Ga3Al2N4P (R3m) by DFT (PBEsol) → average DOS within approximately ±0.2 eV of the Fermi level 0.076 states/eV per atom